Calculated properties

- amorphous In-Zn oxide (In:Zn = 2:1), O atom (bonded to 3 In; 2.82 Å from the defect) at an O vacancy (charge +2; the missing O was bonded to 3 In and 1 Zn; nearest metals In at 2.3 Å, Zn at 2.4 Å, In at 2.7 Å, In at 2.8 Å and In at 3.0 Å): HSE06 on r2SCAN geometries (remark: such values missed their lab check; a learned potential made the glass; includes a lasting rearrangement of the glass) ¹⁷O quadrupolar coupling constant C_Q 4.42 MHz
- Mo(110)-(2×1)-O surface, 0.5 ML O in threefold hollows, band of the symmetric Mo-O stretch of O bonded to three Mo (8 modes per cell), 1.1 nm² surface cell: PBEsol (remark: not checked against measurements) out-of-plane IR intensity per cell 34 km/mol
- inward diffusive transport of oxygen at the stepped (10-15)-oriented Ru surface, 14.8 oxygen adatoms per square nanometer (15 per cell), all left on the surface but the most weakly bound, which moves from its best surface site to its best buried site no deeper than 2.15 Å: rev-vdW-DF2 (remark: not checked against measurements; the highest saddle may be that of a move along the surface) ZPE-uncorrected overall barrier 2.34 eV, zero-point energy (ZPE) contribution to the activation barrier -0.02 eV, attempt frequency at 300 °C 7.8e+12 s⁻¹
- a-HfSiO4, reaction Si-O + NH3 → Si-NH2 + H-O of one molecule with one Si-O bond, one site chosen for a low-lying TS, bond length 1.59 Å, attacked Si neighbors: 4 O, leaving O neighbors: 1 Si + 1 Hf, Si–O–Hf angle: 117°: r2SCAN on r2SCAN+rVV10 geometries (remark: barely checked against measurements; a learned potential made the glass; other bonds change too; probably about 0.2 eV too low, to judge by coupled cluster on molecules; the search is unsure in glasses with a metal; includes the molecule's move from another atom, where it may react more easily; the attacked bond doesn't fully break) activation energy relative to the molecule's lowest-energy state next to the bond 1.68 eV
- elemental silver (Ag) (space group #225), vacancy-mediated K diffusion, on the Ag sublattice, in a pair with one Ag vacancy: RPBE on r2SCAN geometries (remark: the same calculation in r2SCAN missed its lab check on differences between solutes) intrinsic diffusion activation energy (equilibrium vacancies) 0.80 eV, extrinsic diffusion activation energy (fixed vacancy concentration) 0.17 eV
- first intermediate in the aqueous cleavage of the Si-N bond of Si(NH2)2(OH)-NH2 (a cluster model of silicon nitride) by OH⁻ with N(CH3)4⁺, 3 further explicit waters, etchant at 1 mol/L, its parts already together, associative path; at this point: adduct: B3LYP-D4/C-PCM length of the Si–N bond to the leaving group 1.775 Å
- the reaction SiH3N(C(CH3)(NCH(CH3)2))(CH(CH3)2)* → iPr-amd* + SiH3* on Si-terminated CoSi2(111), iPr-amd: N,N'-diisopropylacetamidinate: harmonic transition-state theory on rev-vdW-DF2 (remark: this method missed its lab check on barriers; a lower, chelated state may have been missed) log₁₀ of the forward rate constant kf (s⁻¹) at 200 °C 4.7, log₁₀ of the forward rate constant kf (s⁻¹) at 300 °C 6.1, log₁₀ of the forward rate constant kf (s⁻¹) at 400 °C 7.1
- Co replacing Cu at the coincident-site interface formed by Al-terminated θ-CuAl2(001) and O-terminated α-quartz SiO2(0001), substitutional at the most loosely packed Cu site, 1.08 nm² per solute, 3:5 supercell matching, rotation 15°, in-plane strain in SiO2 of 3.5% and -0.4%: r2SCAN (remark: not checked against measurements; an idealized interface, with no sites tried inside the SiO2; the partner has distorted) E_seg relative to a substitutional site in bulk CuAl2 (negative if bound) -0.01 eV
- gas-phase ligand exchange TaH3Cp2 + Zn(C2H5)2 → TaH2(C2H5)Cp2 + ZnH(C2H5): r2SCAN-D4//ωB97X-D3(BJ) (remark: not checked against measurements) reaction enthalpy ΔHr (298 K) 43.5 kJ mol⁻¹
- Si(SiH3)(OH)2-H + H3O⁺ (aq), acid hydrolysis of the Si-H bond (Si cluster), 3 more waters included explicitly, 1 mol dm⁻³ etchant, proceeds directly with no adduct: B3LYP-D4/C-PCM (remark: this method missed its lab check; probably too high, as the hydronium must stay beside the bond) G(top) − G(bottom) at 25 °C for the two points that set the ωB97M-V barrier 119.8 kJ mol⁻¹
- reaction ScCp2* → Sc(Cp)* + (Cp)* on Sc/Si-terminated ScSi(010) (axes c < a < b): RPBE//rev-vdW-DF2 (remark: this method puts whole depositions too far uphill) energy of reaction with all species adsorbed separately 0.60 eV
- SiHCl3* → SiCl3* + H* on Co/Si-terminated CoSi(100) with 3.4 preadsorbed CH2CHCH2 per nm², supercell area of 1.17 nm²: harmonic transition-state theory on r2SCAN+rVV10//rev-vdW-DF2 (remark: the same calculation in rev-vdW-DF2 missed its lab check on clean surfaces' barriers; the layer rearranges into a higher form than its reference, and a lower one may exist; the slab's lower magnetic state isn't used; may be too fast, as any rise to the separated fragments isn't counted) log₁₀ of the forward rate constant kf (s⁻¹) at 200 °C 11.8, log₁₀ of the forward rate constant kf (s⁻¹) at 300 °C 12.1, log₁₀ of the forward rate constant kf (s⁻¹) at 400 °C 12.3, common logarithm of the reaction probability per surface collision from the gas phase at 300 °C, layer blocking not included 0.0
- one hydrogen atom incorporated substitutionally on the titanium sublattice 4.2 Å beneath the C49-TiSi2(021) surface terminated by silicon, axes a < c < b, H sits at the side of the vacancy, whose formation is included: rev-vdW-DF2 (remark: the real surface would probably be partly covered by its own adatoms) Δz of H from the topmost clean-surface atoms (positive outward) -2.82 Å, H off-centering distance 1.86 Å, nearest H–Si separation 1.71 Å, nearest H–Ti separation 1.84 Å, partial charge on H from Bader analysis -0.58 e, greatest distance moved by a host atom 0.18 Å
- fluorosilicate glass (SiOF) with 7% F (modelled as Si36F8O68), reaction Si-F + H2S → Si-SH + HF of one molecule with one Si-F bond, at one 1.58 Å bond picked as typical, with the attacked Si bonded to F at 1.58, O at 1.60, O at 1.62 and O at 1.62 Å, and the leaving F to 1 Si: r2SCAN on r2SCAN+rVV10 geometries (remark: the same calculation in r2SCAN+rVV10 missed its lab check on reaction energies; the glass is a bond-switching model) E(reacted glass) + E(gas-phase by-product) − E(pristine glass) − E(gas-phase reactant) 1.25 eV
- α-cristobalite SiO2(101) with a single-silanol surface concentration of 4.9 × 10¹⁴ cm⁻², reaction La-O-H* + Zr(NMe2)4 → La-O-Zr(NMe2)3* + HNMe2 (next cycle's ligand exchange; following O-H* + LaCp3 → O-La(C5H5)2* + CpH and then O-La(C5H5)2* + H2O → O-La(C5H5)(OH)* + CpH and then O-La(C5H5)(OH)* + H2O → O-La(OH)2* + CpH; the grafted La is bonded to two O and two OH of the surface), cell area 1.63 nm²: RPBE//r2SCAN+rVV10 (remark: r2SCAN+rVV10 missed its lab check on barriers; a barrierless path may exist; a lower path may exist; the starting surface has a lower form) ΔETS (vs. separated reactants) 0.16 eV, reverse energy barrier from the product state before desorption 1.44 eV, effective barrier with desorption included (largest climb from any state to a later one along the reaction path) 0.55 eV
- Ni_Sc at the Al3Sc(111)//Ti(0001) CSL interface, one solute per 0.87 nm² of interface, lattice-matched at 1:4 surface cells with a 0° twist, mismatch strain of -1.6% and -1.6% taken up by Ti: r2SCAN (remark: not checked against measurements; an idealized interface, with no sites tried inside the Ti; the conductor would break within itself first) FS segregation energy from bulk Al3Sc substitution to the Ti fracture surface (negative = bound) 0.86 eV
- MoF6(ads) → MoF5(ads) + F(ads) on Mo3Si(110) (Si termination, Mo precoverage 17.7 nm⁻²), supercell area of 1.35 nm²: rev-vdW-DF2 (remark: this method missed its lab check on clean surfaces' barriers; it may split as it lands; no saddle, as the path falls straight to the products) proposed-path barrier height above the adsorbed initial state 0.02 eV
- a-In-Ga-O (cation ratio In:Ga = 1:2), O atom (bonded to 2 In and 1 Ga; 3.79 Å from the defect) at interstitial H (charge -1; as a hydroxyl; nearest metals In at 2.5 Å, In at 2.5 Å, Ga at 2.5 Å, Ga at 2.6 Å and In at 2.6 Å): LAK on r2SCAN geometries (remark: such values missed their lab check; a learned potential made the glass; metals trap two of the electrons, and in HSE06 such forms are almost never as stable as charge +1) ¹⁷O quadrupolar coupling constant C_Q 4.66 MHz
- silicon carbodiimide nitride (Si2CN4) (space group #41), Fe substitutional on Si: r2SCAN with HSE06 band edges (remark: this method missed its lab check on levels) ZPL (h⁺ capture at q = -2) 4.19 eV, Franck-Condon shift dFC for capture of a hole by a center of charge -2 0.64 eV, mean phonon energy ħω for hole capture at q = -2 106 meV, classical barrier ΔEb for non-radiative hole capture in the -2 charge state 4.88 eV, emission linewidth at 300 K for hole capture by the -2 charge state 0.63 eV
- (2×1)-reconstructed Si0.5Ge0.5(100) surface with every dimer atom capped by a single Cl, one impact of a neutral 50 eV Ar atom, along the surface normal, aimed 0.1 Å off the outermost atom (Cl), line of flight 0.10 Å from Cl located 2.0 Å above the top and 0.75 Å from Ge at the top, substrate at 0 K, at maximum projectile force: PBEsol on r2SCAN geometries (remark: not checked against measurements; one trajectory, not a mean) P.E. w.r.t. the resting slab and a non-interacting projectile 25.52 eV
- α-Ga2O3 (R-3c) doped with F on 2.08% of the O sites (1.3×10²¹ cm⁻³), neutral dopants on a regular lattice, r2SCAN cell of the dopant-free crystal, SOC off: r2SCAN (remark: not checked against measurements) carrier group velocity at the Fermi surface divided by that of the pristine host band, corrected for the array's zone folding 1, Bloch character of the unfolded band at the Fermi energy 98 %, F-projected weight of the band at EF 0.8 %, Fermi-surface band character from the original atom on the dopant site, before substitution 1.0 %
- gas-phase conversion of RhCl3F3 to RhCl4F2 via protonolysis by HCl with release of HF: PBE0-D3(BJ)//ωB97X-D3(BJ) (remark: the same calculation in ωB97M-V missed its lab check on activation energies; a ground state's spin is unsure; a species has a lower, rearranged form) ΔH‡(298 K) from separated reactants on the quartet surface -12.8 kJ mol⁻¹
- unmodified GaN (10-10) surface, ordered monolayer of the alcohol C4H10O (R-OH → RO* + H*, R = butyl, H* on a surface anion): BEEF-vdW on rev-vdW-DF2 geometries (remark: not checked against measurements; a small difference, which magnifies errors) grafting energy per additional molecule between grafting densities of 2.43 and 3.04 nm⁻² (negative = favourable) -3.2 eV, grafting energy per additional molecule between grafting densities of 3.04 and 4.06 nm⁻² (negative = favourable) -2.0 eV
- tetragonal (P42/nmc) Hf0.25Zr0.75O2 with Ca on 6.25% of the cation sites and compensating vacancies on 3.12% of the O sites, stress-free, one quasi-random Zr23Hf7Ca2O62 cell: r2SCAN+rVV10 (remark: this method missed its lab check; the tetragonal cell is distorted, and is tetragonal only on average) mean strain-clamped static permittivity, electronic plus ionic 34.0, lowest principal static dielectric constant at constant strain 26.4, median principal value of the static relative permittivity tensor, constant strain 30.1, highest principal static k value at fixed strain 45.5